Computed values

tetragonal ZrVGe (I4/mmm) | r²SCAN | enthalpy of formation -0.76 eV per atom
dimerized H₃CO–Si(NH)–Si–CH₃ surface strained by +1% | GGA-PBE | strain and steric energy penalty 1.08 eV per dimer | ionisation energy 3.33 eV